1. FeF3(01-12) at its fivefold site, reaction Fe* + F* + Sn(acac)2(g) → Fe(acac)* + SnF(acac)(g) at a top Fe atom (originally bonded to 5 F), 1.33 nm² cell: r2SCAN+rVV10 (remark: not checked against measurements) reaction energy of the ligand uptake step -1.29 eV
2. amorphous ZrF4, reaction Zr* + TMEDA(g) → Zr(TMEDA)* (TMEDA = tetramethylethylenediamine) at a top Zr atom (originally bonded to 6 F), surface area of 1.39 nm² per cell: ωB97M-V//r2SCAN+rVV10 (remark: not checked against measurements; one site of one small amorphous model) reaction energy of the ligand uptake step -2.70 eV